Calculated properties

PET-OMat-S (machine-learned potential) run on Co4NiSi10 (C2/m), substitutional Ga impurity at the Si site (site 4 of 5), on 1 of 30 sublattice sites finished: substitution energy = 0.3 eV
r²SCAN+SOC run on Cu3Sn (P63/mmc), Zn substituting for Sn, 1 in 6 (remark: doubtful: it includes the strain energy of another functional's geometry) finished: substitution energy = -0.2 eV
PET-OMat-S (machine-learned potential) run on Cs2SnI6 (Fm-3m), Ta substituting for Sn, 1 in 4 finished: substitution energy = -0.9 eV
GGA-PBE run on β-Mn-type Mo3Al2C, substitutional Si impurity at the C site, on 1 of 4 sublattice sites (remark: doubtful: it includes the strain energy of another functional's geometry) finished: substitution energy = 1.2 eV
r²SCAN+rVV10 run on InGa3S4 (P3m1), substitutional P impurity at the S site (site 2 of 4), on 1 of 16 sublattice sites (remark: doubtful: it includes the strain energy of another functional's geometry) finished: substitution energy = 1.9 eV
DFT-LDA run on CdZn5S3Te3 (P3m1), Bi substituting for Te (next to 1 Cd and 3 Zn), 1 in 9 finished: substitution energy = 1.6 eV
GGA-PBEsol run on Al5P3As2 (R3m), substitutional Sn impurity at the As site (site 1 of 2), on 1 of 8 sublattice sites finished: substitution energy = 2.3 eV
PET-OMat-S (machine-learned potential) run on SnSi7 (R3), substitutional Ga impurity at the Sn site, on 1 of 4 sublattice sites finished: substitution energy = -0.2 eV
PET-OMAD-S (machine-learned potential) run on 2H-tungsten(IV) telluride, substitutional Br impurity at the Te site, on 1 of 16 sublattice sites (remark: doubtful: it includes the strain energy of another functional's geometry) finished: substitution energy = 0.4 eV
GGA-PBEsol run on Ga2Al3As4Sb (R3m), Zn substituting for Al (site 1 of 3), 1 in 12 finished: substitution energy = 0.7 eV
r²SCAN run on chalcopyrite cadmium germanium diarsenide, substitutional B impurity at the Ge site, on 1 of 8 sublattice sites finished: substitution energy = 1.3 eV
PET-OMat-S (machine-learned potential) run on NaLiC2 (Imm2), substitutional Ca impurity at the Li site, on 1 of 8 sublattice sites finished: substitution energy = -0.5 eV
GGA-PBE run on cubic perovskite calcium metastannate, substitutional Sc impurity at the Ca site, on 1 of 8 sublattice sites finished: substitution energy = 2.4 eV
SevenNet-0 (machine-learned potential) run on Pd2Te2SeS (P3m1), substitutional N impurity at the Se site (site 2 of 2), on 1 of 6 sublattice sites (remark: doubtful: it includes the strain energy of another functional's geometry) finished: substitution energy = 3.9 eV
r²SCAN run on SnGe2O6 (C2), substitutional Ta impurity at the Sn site, on 1 of 4 sublattice sites finished: substitution energy = -3.3 eV
r²SCAN+SOC run on SnSi3Ge4 (Cm), substitutional Al impurity at the Si site (site 1 of 3), on 1 of 12 sublattice sites (remark: doubtful: it includes the strain energy of another functional's geometry) finished: substitution energy = 0.2 eV
GGA-PBEsol run on RhPtNiAl3 (C2), substitutional Au impurity at the Ni site, on 1 of 4 sublattice sites finished: substitution energy = 0.7 eV
rSCAN run on NaLiAl2O4 (Pc), substitutional Mg impurity at the Li site, on 1 of 4 sublattice sites (remark: doubtful: it includes the strain energy of another functional's geometry) finished: substitution energy = 1.8 eV
PET-OMat-S (machine-learned potential) run on CoCu2Al (P4mm), substitutional Au impurity at the Cu site (next to 2 Al, 4 Co and 8 Cu), on 1 of 16 sublattice sites finished: substitution energy = 0.1 eV
optB86b-vdW run on SnS2 (stannic sulfide) (I41/amd), substitutional Sb impurity at the Sn site, on 1 of 8 sublattice sites (remark: doubtful: it includes the strain energy of another functional's geometry) finished: substitution energy = 0.9 eV
SevenNet-0 (machine-learned potential) run on HfZr3N4 (Pmmm), substitutional O impurity at the N site (site 3 of 3), on 1 of 16 sublattice sites finished: substitution energy = -1.2 eV
GGA-PBEsol run on Nb2CSn MAX phase, substitutional As impurity at the Sn site, on 1 of 8 sublattice sites finished: substitution energy = -0.3 eV
GGA-PBE run on YSc2AlN4 (P2/m), Zr substituting for Y, 1 in 4 finished: substitution energy = -1.0 eV
r²SCAN run on W4MoN5 (P-6m2), substitutional B impurity at the N site (site 1 of 3), on 1 of 20 sublattice sites (remark: doubtful: the cells may differ in a second way, such as a distortion that only some of them made, so their differences needn't come from the stated change) finished: substitution energy = -1.4 eV
SevenNet-0 (machine-learned potential) run on PtPdSi (I-4m2), substitutional Ag impurity at the Pd site, on 1 of 8 sublattice sites finished: substitution energy = 1.4 eV
r²SCAN run on InGaP2 (Cm), Se substituting for P (site 2 of 6), 1 in 18 finished: substitution energy = 0.7 eV
GGA-PBE run on ScNb3Re2 (Cm), substitutional Ti impurity at the Sc site, on 1 of 6 sublattice sites finished: substitution energy = 0.3 eV
AM05 run on Zr2TaC2N (I4/mmm), substitutional Sn impurity at the Zr site, on 1 of 10 sublattice sites (remark: doubtful: it includes the strain energy of another functional's geometry) finished: substitution energy = 5.9 eV
r²SCAN+rVV10 run on GaAlSb2 (Pm), substitutional In impurity at the Ga site (site 2 of 3), on 1 of 6 sublattice sites (remark: doubtful: it includes the strain energy of another functional's geometry) finished: substitution energy = 0.1 eV
PBE+D3(BJ) run on InAlP2 (P1), substitutional Sn impurity at the Al site (site 4 of 4), on 1 of 8 sublattice sites (remark: doubtful: it includes the strain energy of another functional's geometry) finished: substitution energy = 2.0 eV
PET-OMat-S (machine-learned potential) run on Ga3AsSb2 (I-4m2), substitutional Si impurity at the As site, on 1 of 5 sublattice sites finished: substitution energy = 0.8 eV
revPBE run on Li6LaYBi4 (P2/m), Ge substituting for Bi (next to 2 La, 7 Li and 1 Y), 1 in 8 (remark: doubtful: it includes the strain energy of another functional's geometry) finished: substitution energy = 0.6 eV